DFT results

1. tetragonal ScCuRhSi$_2$ in I$\bar{4}$m2, #119: HSE06 theoretical E$_{gap}$ 0.00 eV
2. spinel MgSc2Se4 in Fd-3m: SCAN (remark: doubtful: it includes the strain energy of another functional's geometry) formation energy per atom -1.81 eV/atom
3. monoclinic Cd$_2$Sn$_2$As$_2$PSb in C2, #5: HSE12 (remark: doubtful: it includes the strain energy of another functional's geometry) ΔH$_{mix}$ relative to Cd$_2$Sn$_2$As$_3$Sb (C2) and Cd$_2$Sn$_2$P$_3$Sb (C2) -2.883 meV per atom
4. InGa3P2As2 in Amm2: SevenNet-0 (machine-learned potential) cell volume per atom 23.5 Å3/atom
5. TiMo7 in P4/mmm, -3% biaxial strain in the (001) plane, other dimensions held: BLYP DOS near E$_F$ (about ±0.2 eV) 0.510 states/eV per atom
6. CsOsF6 in R-3m: TM formation energy per atom -2.18 eV/atom
7. YClBr2 in C2/m: HSE06+D3 (remark: without LO-TO splitting) highest Γ-point phonon frequency 260 cm⁻¹
8. orthorhombic Rb$_2$TlKH$_4$ in Cmmm, #65: revPBE0 cell volume per atom 25.5 Å3/atom
9. Na6Ga2As3P in Cm: r2SCAN+D4 formation energy per atom -0.54 eV/atom
10. monoclinic GaIn$_3$P$_3$Sb in Cm, #8: PET-OMat-S (machine-learned potential) (remark: without LO-TO splitting) highest Γ-point phonon frequency 293 cm⁻¹
11. cubic MgPdAgIn in F$\bar{4}$3m, #216: HSE06 formation energy per atom -0.53 eV/atom
12. orthorhombic NiO$_2$F in C222$_1$, #20: vdW-DF-C09 DOS near E$_F$ (about ±0.2 eV) 0.544 states/eV per atom
13. trigonal YScCu$_2$Ge$_2$ in P3m1, #156: PBEsol cell volume per atom 17.1 Å3/atom
14. orthorhombic VMnIrNi in Pmmm, #47: optB86b-vdW (remark: doubtful) DOS near E$_F$ (about ±0.2 eV) 0.948 states/eV per atom, Fermi-surface average of v$_F$ 2.936 10⁵ m/s, spin polarization near the Fermi level -0.29 %, maximum local spin moment 2.403 μ_B
15. tetragonal HfTa$_3$Cr$_8$ in P$\bar{4}$m2, #115: r²SCAN lowest Γ-point phonon frequency excluding acoustic modes (imaginary reported as negative) 112.1 cm⁻¹
16. B1 hafnium mononitride: PBEsol ρ(300 K) 11.0 μΩ cm; vs experiment: resistivity = 33 μΩ cm (rock-salt, bulk, approximate)